DFT results

DFT (PBEsol) run on Pt2VSSe5, freestanding sheet (remark: doubtful) finished: ionization energy = 4.94 eV
HSE06 hybrid DFT run on InAl2As3 (Cmc21), (110) surface, 12.3 Å film finished: ionization energy = 5.66 eV
MS2 run on NaKRbSb(110) slab (F-43m, #216), slab thickness = 11.5 Å finished: ionization energy = 2.61 eV
GAM run on Ag2HgGeSe2Te2 (Fmm2), (110) surface, 12.3 Å film (remark: doubtful: the cells may differ in a second way, such as a distortion that only some of them made, so their differences needn't come from the stated change) finished: ionization energy = 5.36 eV
vdW-DF-C09 run on MgLa2HfO6 (R-3), (11-20) surface, 11.4 Å film finished: ionization energy = 5.75 eV
HSE06 hybrid DFT run on Cd5S2Se2Te (Cm), (010) surface, 6.4 Å film finished: ionization energy = 6.17 eV
r2SCAN meta-GGA run on AlGaP2(001) slab (P2/m, #10), slab thickness = 6.5 Å finished: ionization energy = 5.75 eV
rev-vdW-DF2 run on Mg5CaAs4(11-20) slab (P-3m1, #164), slab thickness = 8.6 Å finished: ionization energy = 4.52 eV
HSE06 hybrid DFT run on CrRb3H6(110) slab (Fm-3m, #225), slab thickness = 6.2 Å finished: ionization energy = 4.65 eV
HISS run on Sr2SbSnP (P21/m), (010) surface, 13.2 Å film finished: ionization energy = 4.14 eV
r2SCAN meta-GGA run on Ga4ZnAs4S(11-20) slab (R3m, #160), slab thickness = 7.9 Å finished: ionization energy = 5.35 eV
MS1 run on Mg2STe(110) slab (I-42d, #122), slab thickness = 8.6 Å finished: ionization energy = 5.98 eV
r2SCAN+D3(BJ) run on TiCl2 (C2/m, #12), freestanding sheet, 2-layer slab finished: ionization energy = 4.75 eV
DFT-LDA run on SnPb3S2Se2(110) slab (P4/mmm, #123), slab thickness = 14.9 Å finished: ionization energy = 4.23 eV
AM05 run on CsIF6(11-20) slab (R-3, #148), slab thickness = 4.1 Å finished: ionization energy = 7.34 eV
HISS run on paratellurite (TeO2), (101) surface plane, slab thickness = 12.2 Å finished: ionization energy = 7.27 eV